Simulation summary

formula & symmetry & theory & K0 [GPa] & measured \\
\hline
Lu2O3 & #148 & CHGNet 0.3.0 (machine-learned potential) & 119 & Lu2O3 (Ia-3): bulk modulus 139 GPa (293 K) \\